Simulation summary

## the second transition state in the aqueous cleavage of the Ti-O bond of Ti(OSiH3)2(OH)-OSiH3 (a cluster model of a silicate of Ti) by HF2⁻, 3 further explicit waters, etchant at 1 mol/L, a path on which the metal first binds the new group; at this point: Ti-F forms
ωB97M-V/SMD//B3LYP-D4 results
Wiberg bond index of the Ti–O bond to the leaving group: 1
intrinsic atomic orbital (IAO) charge on the Ti center: 1.52 e
leaving-oxygen IAO charge: -0.85 e
Wiberg bond order (WBO) of the forming titanium–fluorine bond: 0.06

## the second intermediate in the aqueous cleavage of the Ti-O bond of Ti(OH)F2-OTi(OH)3 (a cluster model of TiO2) by H2O2 (keeping its O-O bond), 3 further explicit waters, etchant at 1 mol/L, a path on which the metal first binds the new group; at this point: with the bond whole and a new group other than water on the metal
ωB97M-V/SMD//B3LYP-D4 results
Wiberg bond index of the Ti–O bond to the leaving group: 0.76
intrinsic atomic orbital (IAO) charge on the Ti center: 1.52 e
leaving-oxygen IAO charge: -0.72 e

## second transition state in the aqueous cleavage of the Ti-O bond of TiF3-OSi(OH)3 (a cluster model of a silicate of Ti) by H2O2 (keeping its O-O bond), 3 further explicit waters, etchant at 1 mol/L, a path on which the metal first binds the new group; at this point: H transfer
ωB97M-V/SMD//B3LYP-D4 results
Wiberg bond index of the Ti–O bond to the leaving group: 0.95
intrinsic atomic orbital (IAO) charge on the Ti center: 1.65 e
leaving-oxygen IAO charge: -0.87 e

## first-TS structure for aqueous H2O2 etching of the Ti-O bond in Ti(OH)2F-OTi(OH)3, modelling TiO2, with the O-O bond of H2O2 intact, 3 further explicit waters, etchant at 1 mol/L, a path on which the metal first binds the new group; at this point: Ti-O forms and H transfer
ωB97M-V/SMD//B3LYP-D4 results
Wiberg bond index of the Ti–O bond to the leaving group: 0.82
intrinsic atomic orbital (IAO) charge on the Ti center: 1.51 e
leaving-oxygen IAO charge: -0.71 e
Wiberg bond order (WBO) of the forming titanium–oxygen bond: 0.28